First-principles data

B3PO6 in C2, No. 5; PBE; net spin moment 0.00 μB/atom
Ti6Sb2H in P-4m2, No. 115; r2SCAN; net spin moment 0.48 μB/atom
Mn2La2O2S3 in I-4m2, No. 119; r2SCAN; net spin moment 0.00 μB/atom
Rh5Gd in P6/mmm, No. 191; PBE; net spin moment 0.00 μB/atom